DFT results

Compound  Functional  Remark  Result
the reaction SiHF* → SiH* + F* on Si-terminated tetragonal WSi2(112)  rev-vdW-DF2  this method missed its lab check; the surface itself rearranges  intrinsic activation energy of the surface step, from the adsorbed reactant 0.58 eV
reaction N2* → 2 N* on Si-terminated hexagonal MoSi2(10-11)  r2SCAN+rVV10//rev-vdW-DF2  the same calculation in rev-vdW-DF2 missed its lab check  apparent activation energy relative to the gas-phase reactant 0.53 eV